Simulation summary

Calculations on rhombohedral Cd2GaBiO6 [#146] with DFT (r2SCAN) yield a harmonic average of the effective mass of holes over crystal directions of 2.104 m_0.

Calculations on ZrS2 [R-3m] (+1.5% biaxial strain in the (0001) plane) with HSE06+D3(BJ) yield a calculated bandgap of 1.62 eV. When unstrained ZrS2 (P-3m1) is measured, the band gap is 1.82 eV.

With hybrid DFT (HSE06), we obtain for rhombohedral MgY2HfO6 [#148] (in the unit cell of MgLa2HfO6) a calculated minimum vertical band gap of 5.812 eV.

With DFT (PBEsol), we obtain for orthorhombic ordered In0.2Ga0.8Sb [#44] a calculated bandgap of 0.00 eV.

Calculations on FeSi [Pm-3m] with DFT (PBEsol) yield an average volume per atom of 10.2 Å³/atom.

Calculations on trigonal LaHfNbO6 [#163] (+0.5% equibiaxial strain in (0001)) with DFT (PBEsol) (remark: without LO-TO splitting) yield a maximum zone-center phonon frequency (no LO-TO splitting) of 704 cm^-1.

Calculations on rhombohedral Sc2In2Al3N7 [#160] with hybrid DFT (HSE06) yield an electron band mass of 0.57 m_0.

With SevenNet-0 (machine-learned potential), we obtain for Ca3BeN2O [P4/mmm] a Voigt–Reuss–Hill shear modulus of 38.04 GPa, a Hill Young's modulus EH of 99.49 GPa, a stiffness matrix element C11 of 151.3 GPa, a stiffness matrix element C12 of 40.43 GPa, a stiffness matrix element C13 of 53.81 GPa and a stiffness matrix element C33 of 182.8 GPa.